Calculated properties

Calculations on the reaction O-H* + Ta(NMe2)5 → O-Ta(NMe2)4* + HNMe2 (Ta(NMe2)5 = pentakis(dimethylamido)tantalum) at a full inhibitor layer of (dimethylamino)trimethylsilane (bound by SiMe3(NMe2) + H* → SiC3H9* + C2H7N; 2.8 per nm²) on a-SiO2 slab with 4.1 surface OH per nm² (1.45 nm² slab cell, gas phase at 10 Pa) with transition-state theory on optB88-vdW//r²SCAN+rVV10 (remark: not checked against measurements; a higher saddle may lie on the way; one patch of a glass that a learned potential made; the slab has a lower form; with estimated vibrations) yield a Arrhenius activation energy of the reaction from the adsorbed state (250 °C) of 3.09 eV, a log10 of the rate constant of the reaction from the adsorbed state in s⁻¹ (250 °C) of -17.0 and a log10 of the reaction probability per collision (250 °C) of -31.9.